First-principles data

According to r2SCAN, Pt2NiAl3 [P-4m2] (at 16 GPa) has a ΔV/V of -8.436 %.

According to r2SCAN, ilmenite CdTiO₃ (external pressure of 8 GPa) has a ΔV/V of -4.259 %.

According to r2SCAN, Mg3PN3 [P63/mmc] (at 1.5 GPa) has a ΔV/V of -1.371 %.

According to r2SCAN, Pt₃Cu₂ [R3̄m] (external pressure of 10 GPa) has a ΔV/V of -3.891 %.

At the HSE06+D3 level, COSe [R3m] (at 1 GPa) shows a ΔV/V of -14.13 %.

At the r2SCAN level, Sc₄ZrFe₅ [P4/mmm] (external pressure of 6 GPa) (remark: doubtful: the run may have ended in a false, metastable or unconverged electronic or spin state) shows a ΔV/V of -10.30 %.

At the HSE06 level, CdS [R3m] (external pressure of 3 GPa) shows a ΔV/V of -4.466 %.

At the r2SCAN level, Pb₂SnTi₃O₉ [P4/mmm] (external pressure of 2 GPa) shows a ΔV/V of -1.012 %.

At the r2SCAN level, CaRhCoP2 [I-4m2] (at 16 GPa) shows a ΔV/V of -9.759 %.

At the PBEsol level, Sc3CoIn2 [P4/mmm] (at 15 GPa) shows a ΔV/V of -12.29 %.

According to r2SCAN, Zr₈SiC₃ [R3̄m] (external pressure of 4 GPa) has a ΔV/V of -3.498 %.

At the r2SCAN level, Ti₈Ir [I4/mmm] (external pressure of 4 GPa) shows a ΔV/V of -2.819 %.

According to r2SCAN+D3(BJ), MgCu₂F₁₂ [P4̄m2] (external pressure of 2 GPa) has a ΔV/V of -4.959 %.

According to r2SCAN, Sr2RuS4 [I4/mmm] (at 4 GPa) has a ΔV/V of -4.808 %.

At the HSE06 level, Pb₂Zn₃S₅ [R3m] (external pressure of 3 GPa) shows a ΔV/V of -5.527 %.

According to r2SCAN+D3(BJ), HfZr₃STe₇ [P3m1] (external pressure of 3 GPa) has a ΔV/V of -8.347 %.